First-principles data

the gas-phase reaction Zr(nPr)Cl3 → ZrHCl3 + propene
functional: PBE0-D3(BJ)
absolute value of the TS imaginary frequency: 171 cm^-1
internuclear distance of the partially broken C-H bond in the activated complex: 1.895 Å
internuclear distance of the partially broken Zr-C bond in the activated complex: 2.510 Å
length of the incipient Zr-H bond at the first-order saddle point: 1.841 Å

AlAs, oxygen in an interstitial position (O$_\text{i}$), electrically neutral
functional: r2SCAN + T-matrix and Boltzmann transport
remark: this method missed its lab check; rough, as an atom is too loosely held to be harmonic
critical defect concentration for a 10% drop in κ$_{L}$ at 300 K: 5.3e+18 per cm³
critical defect concentration for a 50% drop in κ$_{L}$ at 300 K: 7.4e+19 per cm³

reaction CO* → C* + O* on Si-terminated CoSi2(111) precovered with 16.1 Si per nm², supercell area of 1.12 nm²
functional: RPBE//rev-vdW-DF2
saddle-point energy with respect to the gaseous reactant: 2.00 eV
coverage-induced shift of the transition-state energy from its clean-surface value, both relative to the gas phase: 0.62 eV

freestanding (111)-oriented HfO$_{2}$ thin film 5 cation layers thick, cut from the ferroelectric orthorhombic Pca2_1 phase, bulk P along [001], 1 surface oxygen per face per 45 Å² cell replaced, each by 2 fluorine atoms
functional: r2SCAN+rVV10
remark: not checked against measurements; includes the effect of the field from its faces' net charge
excess normal force per unit width per face along the 7.11 Å cell edge (positive in tension): 2.22 N/m
excess stress per surface transverse to the 7.11 Å cell edge (positive values tensile): 2.95 N/m
per-face excess shear stress magnitude along the 7.11 Å cell vector: 0.61 N/m

near-interface oxygen vacancy in a-HfO$_{2}$/a-In$_{2}$O$_{3}$, 6.5 Å into the amorphous In2O3 from interface 2, total charge 0, reaction: the O vacancy + H2 → 2 H on its cations
functional: r2SCAN + harmonic transition-state theory
remark: one path at one site in one model; only H's modes are counted; no tunnelling; not checked against measurements
KIE (k$_{H}$/k$_{D}$) of the forward reaction at 125 °C: 4.2
KIE (k$_{H}$/k$_{D}$) of the forward reaction at 400 °C: 2.7
ratio of reverse rate constants for H and D, k$_{r}$(H)/k$_{r}$(D), at 125 °C: 2.5
ratio of reverse rate constants for H and D, k$_{r}$(H)/k$_{r}$(D), at 400 °C: 1.8

ordered Sc$_{0.125}$Al$_{0.875}$N (Cm), chromium dopant on an aluminum site (CrAl), ordered alloy, Wyckoff position 2a, neighbors: 4 N, mean distance 1.91 Å, optimal growth conditions for incorporation on this site, element-referenced chemical potentials Cr: 0 eV, Al: -1.46 eV
functional: r2SCAN with HSE06 band edges
remark: the host itself is unstable; the chemical potentials are unsure; not checked against measurements
formation energy at the VBM for charge state +2: -2.29 eV
formation energy at the VBM for charge state +1: -1.28 eV
formation energy at the VBM for charge state 0: 1.48 eV
formation energy at the VBM for charge state -1: 5.14 eV
formation energy at the VBM for charge state -2: 9.86 eV
defect formation energy at mid-gap: 1.39 eV

wurtzite AlN with 16.7% Mg and 8.33% Ta on the cation sublattice, (0001)-oriented film at +3% epitaxial strain, biaxial, one Al$_{36}$Mg$_{8}$Ta$_{4}$N$_{48}$ special quasirandom structure, uniform switching through the hexagonal layered (h-BN-type) phase
functional: r2SCAN+rVV10
remark: not checked against measurements
transition-state energy for polarization switching, relative to the initial polar state: 120.7 meV per formula unit
energy difference between the reversed and initial states at fixed dopant positions: 6.1 meV per formula unit
P$_{s}$ = ΔP/2 along the c axis: 110.8 μC/cm²

zb-GaN:Zn,Nb with Zn on 4.17% and Nb on 2.08% of cation sites, fully relaxed Ga$_{45}$Zn$_{2}$NbN$_{48}$ supercell, one special quasi-random structure
functional: DFT-PBEsol
remark: not checked against measurements
lattice parameter a: 4.510 Å

gas-phase reaction Si(vinyl)(OMe)3 → SiH(OMe)3 + C2H2
functional: transition-state theory on CCSD(T)//PBE0-D3(BJ)
remark: not checked against measurements
lg(k∞/s⁻¹) at T = 200 °C: -29.8
lg(k∞/s⁻¹) at T = 300 °C: -22.2
lg(k∞/s⁻¹) at T = 400 °C: -16.9

Hf$_{2}$S (P6$_{3}$/mmc), crystal structure from r2SCAN
functional: r2SCAN + Boltzmann transport with a constant mean free path
remark: this method missed its lab check
Hall carrier concentration n$_{H}$ at 295 K (from the magnitude of the mean R$_{H}$): 0.610 ×10²² cm⁻³
Hall mobility μ$_{H}$ at 295 K per nanometer of mean free path: 4.15 cm2/V·s

α-cristobalite SiO2(101) with 4.9 single silanols per nm², band of the symmetric C-H stretch of CH3 bonded to C (mixed with the symmetric C-H stretch of CH2 bonded to two C; one mode per cell) at the reacting site after the step O-H* + Si(nPr)Cl3 → O-Si(nPr)Cl2* + HCl, 1.6 nm² cell
functional: r2SCAN+rVV10
remark: not checked against measurements; the product may have lower forms
IR intensity per cell with the field normal to the surface: 0.6 km/mol

conversion of adsorbed RhH(PF$_{3}$)$_{4}$ and adsorbed hydrogen into adsorbed Rh(PF$_{3}$)$_{4}$ and adsorbed H$_{2}$ on Al/Rh-terminated RhAl(110)
functional: r2SCAN+rVV10//rev-vdW-DF2
remark: the same calculation in rev-vdW-DF2 missed its lab check; the barrier may be too low, as DFT didn't follow the whole path
transition-state energy relative to the separately adsorbed reactants: 0.83 eV

dissociative electron ionisation of an isolated CHF=CF molecule into H⁺, neutral C$_{2}$F$_{2}$ and 2 outgoing electrons, parent molecule: 1,2-difluorovinyl radical
functional: B2GP-PLYP-D3(BJ)//ωB97X-D3(BJ)
remark: not checked against measurements
reaction threshold energy from thermochemistry at 0 K: 16.21 eV

bare C54 TiSi$_{2}$(001) surface, reaction Ru(dmbd)(CO)3 → Ru(dmbd)(CO)2* + CO* (Ru(dmbd)(CO)3 = tricarbonyl(2,3-dimethylbutadiene)ruthenium), in-plane cell area 1.57 nm², pressure of the gas 10 Pa
functional: transition-state theory on r2SCAN+rVV10
remark: this method missed its lab check on sticking probabilities; other bonds change too; the slab has a lower form
Arrhenius activation energy of the reaction from the adsorbed state at 250 °C: 0.53 eV
log10 of the forward prefactor in s⁻¹ at 250 °C, with the adsorbed state as the initial state: 12.4
base-10 logarithm of the unimolecular rate constant from the adsorbed state in s⁻¹ at 250 °C: 7.3
log10(k$_{rev}$/s⁻¹) at 250 °C: 7.5
base-10 logarithm of the per-site forward rate in s⁻¹ at 250 °C, assuming no reverse reaction: 4.1

interstitial carbon at the asymmetric Σ27 grain boundary (1 -4 1)/(-11 -4 5) in body-centred cubic tungsten (35.4° misorientation), MLFF-screened site, rank 1 out of 77 counting from the most stable, areal solute concentration 0.78 atoms/nm²
functional: LAK + Landauer transport
remark: the same calculation in r2SCAN missed its lab check on pure metals' clean boundaries; the solute changed the boundary's structure
Δγ$_{GB}$ (specific resistance change from the clean GB): 0.075 fΩ m²
areal resistance: 1.73 fΩ m²
mean probability of electron backscattering into the (1 -4 1) grain for incidence from that grain: 57.3 %
mean probability of electron backscattering into the (-11 -4 5) grain for incidence from that grain: 55.6 %
ballistic Landauer conductance per unit area: 0.3261 ×10¹⁵ S/m²

fifth transition state in the aqueous cleavage of the Si-N bond of Si(OSiH3)(NH2)2-NHSiH3 (a cluster model of silicon oxynitride) by H3PO4, 3 further explicit waters, etchant at 1 mol/L, associative path; at this point: Si-N breaks
functional: B3LYP-D4/C-PCM
distance between the central Si and the leaving N: 3.105 Å
magnitude of the unstable-mode frequency: 59 cm^-1